m-HfO₂(1̄11) with surface chlorine in both bridging (6.9 nm⁻²) and terminal (2.3 nm⁻²) positions, tricarbonyl(2,3-dimethylbutadiene)ruthenium adsorbed, 1.31 nm² cell, gas at 10 Pa; transition-state theory on optB88-vdW//r²SCAN+rVV10 (remark: not checked against measurements; includes the strain of a crowded layer); log10(θ) at adsorption-desorption equilibrium for the intact molecule, 250 °C, reactions ignored: -7.8
bare W(110), tetrakis(dimethylamido)zirconium adsorbed on a full inhibitor layer of butanethiol (bound by BuSH → C4H9S* + ½ H2; 6.1 per nm²), 1.48 nm² cell, gas at 10 Pa; transition-state theory on r²SCAN+rVV10 (remark: not checked against measurements; with estimated vibrations); log10(θ) at adsorption-desorption equilibrium for the intact molecule, 250 °C, reactions ignored: -11.3
bare TiN(100) surface, MoO2Cl2 adsorbed on a full inhibitor layer of iodoethane (bound by EtI → C2H5* + I*; 1.7 per nm²), less one molecule per cell,, 1.78 nm² cell, gas at 10 Pa; transition-state theory on optB88-vdW//r²SCAN+rVV10 (remark: not checked against measurements; its electronic state is in doubt; the inhibitors move aside, over an unknown barrier; with estimated vibrations); log10(θ) at adsorption-desorption equilibrium for the intact molecule, 400 °C, reactions ignored: 0.0
ruthenium (0001) surface with an ordered (2×2) oxygen adlayer in hcp hollows at 1/4 monolayer coverage, MoO2Cl2 adsorbed on a full inhibitor layer of aniline (bound by aniline → C6H6N* + ½ H2; 4.0 per nm²), less one molecule per cell,, 1.76 nm² cell, gas at 10 Pa; transition-state theory on rev-vdW-DF2//r²SCAN+rVV10 (remark: not checked against measurements; with estimated vibrations); log10(θ) at adsorption-desorption equilibrium for the intact molecule, 400 °C, reactions ignored: -1.9
bare copper(111), tetrakis(dimethylamido)hafnium adsorbed on a full inhibitor layer of octylphosphonic acid (bound by OctPO3H2 → PC8H18O3* + ½ H2; 5.4 per nm²), less one molecule per cell,, 1.48 nm² cell, gas at 10 Pa; transition-state theory on r²SCAN+rVV10 (remark: not checked against measurements; the reference layer relaxed to a lower form; with estimated vibrations); log10(θ) at adsorption-desorption equilibrium for the intact molecule, 250 °C, reactions ignored: -11.0
amorphous SiO₂ surface bearing 4.1 OH groups per nm², bis(ethylcyclopentadienyl)ruthenium adsorbed on a full inhibitor layer of (dimethylamino)dimethyl(octyl)silane (bound by SiMe2(nOct)(NMe2) + H* → SiC10H23* + C2H7N; 2.8 per nm²), less one molecule per cell,, 1.45 nm² cell, gas at 10 Pa; transition-state theory on optB88-vdW//r²SCAN+rVV10 (remark: not checked against measurements; a better pose may have been missed; one patch of a glass that a learned potential made; the reference layer relaxed to a lower form; the slab has a lower form; with estimated vibrations); log10(θ) at adsorption-desorption equilibrium for the intact molecule, 250 °C, reactions ignored: -3.6